With r2SCAN, we obtain for sp²-bonded a-BN with one extra Co atom (charge state -1, averaged over the lowest-energy site in each cell) (remark: this method missed its lab check; the glass is a bond-switching model; the guest binds to a flaw of the glass in some cells) a NN distance around Co of 1.95 angstrom.